triclinic NiCoLa2O5 [P-1] | HSE06 hybrid DFT | mean distance from Co to its 4 nearest neighbours 1.961 Å
monoclinic NiCo3Zr4Si4 [Pm] | r2SCAN meta-GGA | mean distance from Co to its 4 nearest neighbours 2.369 Å | mean distance from Ni to its 4 nearest neighbours 2.395 Å
orthorhombic Ir3CoCe2B4C2 [C222] | r2SCAN meta-GGA | mean distance from Co to its 4 nearest neighbours 2.129 Å
orthorhombic Ir3Rh2CoSr3Ge6 [F222] | r2SCAN meta-GGA | mean distance from Co to its 4 nearest neighbours 2.378 Å
Ca2CoCu2O5 [Cmmm] | r2SCAN meta-GGA | mean distance from Co to its 4 nearest neighbours 1.909 Å
monoclinic Hf3PdCoSi4 [Cm] | r2SCAN meta-GGA | mean distance from Co to its 4 nearest neighbours 2.278 Å | mean distance from Pd to its 4 nearest neighbours 2.414 Å
monoclinic CoNbHfGe2 [C2/m] | r2SCAN meta-GGA | mean distance from Co to its 4 nearest neighbours 2.333 Å